DFT results

At the r2SCAN meta-GGA level, Al9Au4La11 (Cmmm) shows a calculated bandgap of 0.0 eV. According to r2SCAN meta-GGA, Ac3Al4Sn2 (C2/m) has a calculated bandgap of 0.0 eV. According to HSE06 hybrid DFT, NiTi4O20P4 (P21/c) has a calculated bandgap of 2.5 eV. According to r2SCAN+rVV10, C4H7LiO2 (P21/c) has a calculated bandgap of 5.6 eV. At the HSE06 hybrid DFT level, MnF3 (P42/mnm) shows a calculated bandgap of 3.2 eV. According to HSE06 hybrid DFT, IrTl2Br2F4 (C2/m) has a calculated bandgap of 1.6 eV. At the r2SCAN+rVV10 level, Sn5AgTe6 (C2/m) shows a calculated bandgap of 0.0 eV. According to r2SCAN+rVV10, Ca4Bi2O (I4/mmm) has a calculated bandgap of 1.1 eV. At the HSE06 hybrid DFT level, CaMg2VF8 (Cmmm) shows a calculated bandgap of 3.9 eV. According to HSE06 hybrid DFT, BaRhPuS3 (Cmcm) has a calculated bandgap of 0.0 eV. According to r2SCAN meta-GGA, ZnPd6V2 (Fmmm) has a calculated bandgap of 0.0 eV. According to HSE06 hybrid DFT, Rb2MoI6O18 (R-3) has a calculated bandgap of 1.9 eV. According to HSE06 hybrid DFT, (H3O)I·2H2O (Cc) has a calculated bandgap of 4.8 eV. According to HSE06 hybrid DFT, Fe3LaSr2O9 (P-3m1) has a calculated bandgap of 0.6 eV. At the r2SCAN meta-GGA level, Rh3NbMg2 (P4/mmm) shows a calculated bandgap of 0.0 eV. At the HSE06 hybrid DFT level, TiMnCs2S4 (Fddd) shows a calculated bandgap of 2.3 eV. At the HSE06 hybrid DFT level, SnEuI4 (C2/m) shows a calculated bandgap of 2.4 eV. According to r2SCAN meta-GGA, Sc4Ni2ZnGa (R-3m) has a calculated bandgap of 0.0 eV. At the HSE06 hybrid DFT level, C10H10N2O6 (P21/c) shows a calculated bandgap of 2.6 eV. According to r2SCAN+U, LiVH2P2O8 (P21212) has a calculated bandgap of 1.4 eV. According to HSE06 hybrid DFT, KIrCl4 (C2/c) has a calculated bandgap of 3.6 eV. According to HSE06 hybrid DFT, Cr2CaSr4O6S2 (P-4m2) has a calculated bandgap of 3.3 eV. At the r2SCAN meta-GGA level, V2Ni3Si (P63/mmc) shows a calculated bandgap of 0.0 eV. According to HSE06 hybrid DFT, Rb2B10O14(OH)4·H2O (P-1) has a calculated bandgap of 7.7 eV. According to HSE06 hybrid DFT, TiTlNa2Cl6 (P1) has a calculated bandgap of 2.7 eV. According to HSE06 hybrid DFT, ThCuBaS4 (P21/m) has a calculated bandgap of 0.0 eV. At the r2SCAN meta-GGA level, TiLa2Ge6 (Fm-3m) shows a calculated bandgap of 0.0 eV. At the HSE06 hybrid DFT level, Cs3Rb3CdBr8 (R-3m) shows a calculated bandgap of 4.6 eV. According to HSE06 hybrid DFT, RaCa4Te5 (C2/m) has a calculated bandgap of 2.3 eV. At the HSE06 hybrid DFT level, GaAgGe2Se6 (Cc) shows a calculated bandgap of 2.2 eV. Experimentally, GaAgGe2Se6 (phase not stated) has an optical gap of 2.29 eV (single crystal, 150 K). According to r2SCAN meta-GGA, Ga2Mg5As6 (Pbam) has a calculated bandgap of 0.0 eV. At the HSE06 hybrid DFT level, HfAgSr2S5 (Cmc21) shows a calculated bandgap of 0.0 eV.